{"formula": "O vacancy near the interface of nitrided SiO2 on 4H-SiC(11-20)", "case": "3.4 Å deep in the a-SiO2 layer measured from interface 1, bonded to 2 Si", "xc": "DFT-HSE06", "remark": "one site in one model; this method missed its lab check", "effective Hubbard correlation energy U of the defect at charge +1 [eV]": -1.10}
{"formula": "near-interface Ge vacancy in HfO2/Ge(001)", "case": "in Ge, 3.2 Å from interface 1 (upper Ge(001) face in contact with HfO2), site coordinated by 4 Ge", "xc": "DFT-r2SCAN", "remark": "one site in one model; includes a wider rearrangement of the stack; not converged with the cell's size; the same calculation in HSE06 missed its lab check", "effective Hubbard correlation energy U of the defect at charge -1 [eV]": 0.81, "effective Hubbard correlation energy U of the defect at charge -2 [eV]": 0.21}
{"formula": "Ga vacancy point defect near the junction of GaN(0001) and Al0.25Ga0.75N lattice-coherent with it in the plane", "case": "1.0 Å into Al0.25Ga0.75N from interface 2, N-face GaN (000-1) / Al0.25Ga0.75N, 4-fold N coordination", "xc": "DFT-HSE06", "remark": "one site in one model; the defect moves or rebonds away from this site; not converged with the cell's size; this method missed its lab check", "effective Hubbard correlation energy U of the defect at charge +3 [eV]": 0.98}
{"formula": "interstitial H in the SiO2/Ge(001) interface region", "case": "depth 4.2 Å in Ge (interface 2), bonded to 2 Ge in charge state +1 and to 1 Ge in charge state -1", "xc": "DFT-HSE06", "remark": "one site in one model; its depth differs with its charge; this method missed its lab check", "effective Hubbard correlation energy U of the defect at charge 0 [eV]": 0.01}
{"formula": "near-interface Zr_Al in an a-ZrO2/a-Al2O3 stack", "case": "0.8 Å deep in the a-Al2O3 layer measured from interface 1, bonded to 5 O", "xc": "HISS", "remark": "one site in one model; includes a wider rearrangement of the stack; not converged with the cell's size; the same calculation in HSE06 missed its lab check", "effective Hubbard correlation energy U of the defect at charge 0 [eV]": 0.38}
{"formula": "interstitial H near the interface of HfO2 on Si(001)", "case": "0.6 Å into the amorphous HfO2 from interface 2, the lower (001) face of Si against HfO2, bonded to 1 O at charge +1, bonded to 1 Si at charge -1", "xc": "TASK", "remark": "one site in one model; the same calculation in HSE06 missed its lab check", "effective Hubbard correlation energy U of the defect at charge 0 [eV]": -1.43}
{"formula": "Ga vacancy near the SiO2 interface on both polar faces of Al0.25Ga0.75N", "case": "Al0.25Ga0.75N side of interface 2, the N-face (000-1) of Al0.25Ga0.75N facing SiO2, 3.9 Å in, 4 N neighbours", "xc": "HISS", "remark": "one site in one model; not converged with the cell's size; an unsure charge correction; the same calculation in HSE06 missed its lab check", "effective Hubbard correlation energy U of the defect at charge -1 [eV]": 0.20, "effective Hubbard correlation energy U of the defect at charge -2 [eV]": 0.67}
{"formula": "interstitial H atom in the vicinity of the a-Al2O3/a-Si3N4 interface", "case": "depth of 2.3 Å in amorphous Si3N4 from interface 2, 1 N neighbor(s) in charge state +1, 1 Al and 1 Si neighbor(s) in charge state -1", "xc": "HISS", "remark": "one site in one model; the H stays a proton, with its electrons on the stack's own atoms; its depth differs with its charge; the same calculation in HSE06 missed its lab check", "effective Hubbard correlation energy U of the defect at charge 0 [eV]": -3.78}